Computed values

We ran r²SCAN+rVV10 on hydroxylated bixbyite Y2O3(111), with 3.1 bridging OH per nm², after adsorbing 4.1 HCl per nm² (1.94 nm² cell) (remark: a rebuilt layer, which a real surface needn't reach; from a provisional projection) and found that its ICOHP(Cl-Y), mean for added Cl bonded to 3 Y is -2.10 eV and its avg. Cl-Y bond order from ICOBI, added Cl on 3 Y is 0.30.